{"formula": "C9H10N2", "sg": "P21", "xc": "r2SCAN+D3(BJ)", "computed bandgap [eV]": 4.2}
{"formula": "IrPb", "sg": "No. 63", "xc": "r2SCAN+SOC", "DOS within ~0.4 eV of EF [states/eV per atom]": 0.606}